r²SCAN + spin-orbit coupling gives the cerium thorium oxide Ce2ThO6 [I4/mmm, #139] a hole-band spin splitting of 0.00 meV, a spin-splitting parameter α of the valence band of 0.00 eV Å, a spin-orbit-induced spin splitting in the conduction band of 0.00 meV and a spin-splitting coefficient α_CB of 0.00 eV Å.

r²SCAN + spin-orbit coupling gives the cesium potassium silver phosphide CsK2Ag3P2 [R-3m, #166] a hole-band spin splitting of 0.00 meV, a spin-splitting parameter α of the valence band of 0.00 eV Å, a spin-orbit-induced spin splitting in the conduction band of 0.00 meV and a spin-splitting coefficient α_CB of 0.00 eV Å.